Task: estimate the r2SCAN result for a ruthenium dopant on an aluminum site (RuAl) in aluminium nitride (net spin 1 μB at charge 0 and 2 μB at charge -1) (remark: the spin is unsure; such energies were too low in their lab check).
Answer: vertical emission energy if radiative (electron capture at charge 0) 1.20 eV, vertical photoionization energy (electron release from charge -1) 2.52 eV, vertical emission energy if radiative (hole capture at charge -1) 2.38 eV and vertical photoionization energy (hole release from charge 0) 3.71 eV

Task: estimate the HISS result for a tin dopant on a zinc site (SnZn) in cubic zinc monosulfide (net spin 1 μB at charge +1 and 0 μB at charge 0) (remark: such values missed their lab check).
Answer: vertical emission energy if radiative (electron capture at charge +1) 1.09 eV, vertical photoionization energy (electron release from charge 0) 2.42 eV, vertical emission energy if radiative (hole capture at charge 0) 1.50 eV and vertical photoionization energy (hole release from charge +1) 2.83 eV

Q: What does HSE06 give for the platinum–hydrogen complex (Pt_Si–Hᵢ) in elemental silicon (net spin 1 μB at charge 0 and 0 μB at charge -1) (remark: the spin is unsure; such energies were too low in their lab check)?
A: The vertical emission energy if radiative (electron capture at charge 0) is 0.31 eV, the vertical photoionization energy (electron release from charge -1) is 0.60 eV, the vertical emission energy if radiative (hole capture at charge -1) is 0.54 eV and the vertical photoionization energy (hole release from charge 0) is 0.83 eV.

Q: What does HISS give for a tantalum dopant on a hafnium site (TaHf) in polar orthorhombic hafnium(IV) oxide [Pca2₁, orthorhombic] (net spin 0 μB at charge +1 and 1 μB at charge 0) (remark: such values missed their lab check)?
A: The vertical emission energy if radiative (electron capture at charge +1) is 0.79 eV, the vertical photoionization energy (electron release from charge 0) is 2.84 eV, the vertical emission energy if radiative (hole capture at charge 0) is 4.13 eV and the vertical photoionization energy (hole release from charge +1) is 6.18 eV.

Task: estimate the HSE06 result for the vacancy–hydrogen complex (V_O–Hᵢ) in β-gallium sesquioxide [C2/m, monoclinic] (on the O site with 3 Ga neighbours at a mean 1.91 Å, net spin 1 μB at charge +2 and 0 μB at charge +1, in a metastable form at charge +1) (remark: one charge is never the lowest (negative U); the pair isn't bound at some charges; such energies were too low in their lab check).
Answer: vertical emission energy if radiative (electron capture at charge +2) 0.80 eV and vertical photoionization energy (electron release from charge +1) 3.34 eV

Q: What does HISS give for Ge on N's site in wurtzite GaN [P63mc] (net spin 2 μB at charge +1 and 1 μB at charge 0) (remark: such values missed their lab check)?
A: The vertical emission energy if radiative (electron capture at charge +1) is 1.80 eV, the vertical photoionization energy (electron release from charge 0) is 3.01 eV, the vertical emission energy if radiative (hole capture at charge 0) is 1.05 eV and the vertical photoionization energy (hole release from charge +1) is 2.26 eV.

Q: What does r2SCAN give for Rh on Si's site in β-Si3N4 [P63/m] (net spin 2 μB at charge -1 and 3 μB at charge -2) (remark: such energies were too low in their lab check)?
A: The vertical emission energy if radiative (electron capture at charge -1) is 1.35 eV, the vertical photoionization energy (electron release from charge -2) is 2.88 eV, the vertical emission energy if radiative (hole capture at charge -2) is 2.10 eV and the vertical photoionization energy (hole release from charge -1) is 3.64 eV.

Task: estimate the HISS result for interstitial tantalum (Taᵢ) in 4H-carborundum [P6₃mc, hexagonal] (net spin 1 μB at charge +4 and 0 μB at charge +3) (remark: the same atoms are lower as another defect; an unsure charge correction; such values missed their lab check).
Answer: vertical emission energy if radiative (electron capture at charge +4) 2.61 eV, vertical photoionization energy (electron release from charge +3) 3.64 eV and vertical photoionization energy (hole release from charge +4) 1.08 eV

Task: estimate the r2SCAN result for interstitial carbon (Cᵢ) in alpha-aluminum(III) oxide (net spin 1 μB at charge -1 and 0 μB at charge -2) (remark: such energies were too low in their lab check).
Answer: vertical emission energy if radiative (electron capture at charge -1) 0.48 eV, vertical photoionization energy (electron release from charge -2) 4.04 eV, vertical emission energy if radiative (hole capture at charge -2) 3.11 eV and vertical photoionization energy (hole release from charge -1) 6.67 eV

Task: estimate the DD-r2SCAN result for a platinum dopant on a hafnium site (PtHf) in hafnium zirconate [Pc, monoclinic] (net spin 1 μB at charge +1 and 0 μB at charge 0) (remark: the host also self-traps holes; such values missed their lab check).
Answer: vertical emission energy if radiative (hole capture at charge 0) 0.40 eV and vertical photoionization energy (hole release from charge +1) 2.46 eV

Task: estimate the HISS result for Au on Ga's site in InGaZnO4 [P2/m] (with its cations ordered, net spin 1 μB at charge +1 and 0 μB at charge 0) (remark: such values missed their lab check).
Answer: vertical emission energy if radiative (electron capture at charge +1) 1.93 eV, vertical photoionization energy (electron release from charge 0) 3.92 eV, vertical emission energy if radiative (hole capture at charge 0) 0.13 eV and vertical photoionization energy (hole release from charge +1) 2.12 eV

Q: What does HISS give for a lanthanum vacancy (VLa) in hexagonal lanthanum sesquioxide [P3̄m1, trigonal] (net spin 1 μB at charge 0 and 0 μB at charge -1, in a metastable form at charge 0) (remark: the same atoms are lower as another defect; such values missed their lab check)?
A: The vertical emission energy if radiative (electron capture at charge 0) is 3.34 eV and the vertical photoionization energy (electron release from charge -1) is 5.82 eV.